In$_3$AlAs$_2$Sb$_2$ (Cmm2, #35), +0.5% uniaxial strain along [010] by HSE06 (remark: without LO-TO splitting) -> ω$_{max}$(Γ) 311 cm^-1
TiNBr (R-3m), -3% uniaxial strain along [11-20] by HSE06+D3(BJ) (remark: without LO-TO splitting) -> ω$_{max}$(Γ) 670 cm^-1